When Y on Hf's site next to interstitial Cu in monoclinic HfO2 (space group P21/c) (charge +1, spin 1/2, about C1 symmetry, nucleus: Hf with 7 O at 2.05 to 2.20 Å and 1 Cu at 2.55 Å, 2.55 Å from the atom with the most spin) is calculated with DD-PBE0 on HSE06 geometries (remark: hardly checked against measurements for such a metal; the isotropic part lacks core polarization), the ¹⁷⁷Hf Fermi contact hyperfine interaction is -5.46 MHz and the ¹⁷⁷Hf dipolar HFC A_dip (A∥ = A_iso + 2A_dip) is -0.30 MHz.